First-principles data

Within r2SCAN, substitutional In on the Ru site in amorphous Ru<sub>50</sub>Zr<sub>50</sub> (average over sites) (remark: this method missed its lab check; a learned potential made the glass; some hops differ from the host atom's; sites were chosen for an easy hop of the host's atom) is found to have an activation energy offset from ruthenium self-diffusion by vacancy hopping (migration energy difference minus vacancy binding energy) of -0.17 eV. Within RPBE on r2SCAN geometries, Be on Ru's site in amorphous Ru80P20 (mean over sites) (remark: the same calculation in r2SCAN missed its lab check; a learned potential made the glass; some hops end in hardly any well; sites were chosen for an easy hop of the host's atom) is found to have an activation energy offset from ruthenium self-diffusion by vacancy hopping (migration energy difference minus vacancy binding energy) of -0.51 eV.